Simulation summary

- clean Ru(0001), reaction Co(CO)3(NO) → Co(CO)3* + NO* at a full inhibitor layer of (dimethylamino)trimethylsilane (bound by SiMe3(NMe2) → SiC5H14N* + ½ H2; 1.9 per nm²), simulation cell cross-section 1.57 nm²: r²SCAN+rVV10 (remark: not checked against measurements; from a constrained structure, not a true saddle; the inhibitors move aside, over an unknown barrier; the top may be a constrained point on the way into the layer) TS energy relative to separated reactants 0.25 eV, change in transition-state energy on inhibition, inhibited minus uninhibited, most favourable site on each surface 3.98 eV
- hydroxyl-covered (-111) face of monoclinic-phase HfO2 with 2.3 singly coordinated and 2.3 bridging OH species per nm², reaction Ru(tmm)(CO)3 → Ru(tmm)(CO)2* + CO (Ru(tmm)(CO)3 = tricarbonyl(trimethylenemethane)ruthenium) at a full inhibitor layer of (dimethylamino)trimethylsilane (bound by SiMe3(NMe2) + H* → SiC3H9* + C2H7N; 3.1 per nm²), simulation cell cross-section 1.31 nm²: optB88-vdW//r²SCAN+rVV10 (remark: not checked against measurements; from a constrained structure, not a true saddle) TS energy relative to separated reactants 4.32 eV, activation energy from the adsorbed state 4.87 eV, change in transition-state energy on inhibition, inhibited minus uninhibited, most favourable site on each surface 3.82 eV